DFT results

formula; symmetry; system; theory; result
Sc₃AuIn₂; P4/mmm; -; WC; density of states within about 0.4 eV of the Fermi energy 0.876 states/eV per atom
SrMgBeN₂; I4mm; -; HSE12s; conduction-band effective mass 0.23 m0
Sr₄Zn; Pm3̄m; in the Sr₄Ag lattice; PBEsol; ρ(300 K) 96.0 micro-ohm cm
Sn₃N₄; Pnma; -; r2SCAN; lowest ω_opt(Γ) (< 0 if imaginary) -76.15 cm⁻¹
H₂I₃; Fdd2; -; HISS; computed E_gap 0.00 eV
Ga3SeP2; Immm; -; PBEsol; E_form -0.21 eV per atom
Ca₃HgF₈; Pm3̄m; -; LDA; E_form -3.70 eV per atom
Ge₇Si₃; R3m; -; HSEsol; "computed lowest direct band-gap energy E_dir 1.269 eV; orientationally averaged effective hole mass (harmonic average) 0.140 m0"